1. Re5Ga (Cmmm, orthorhombic), on the lattice of Mn5Ga: DFT-LDA computed bandgap energy 0.00 eV
2. KHTe (P1, triclinic): HSE06 hybrid DFT computed bandgap energy 0.93 eV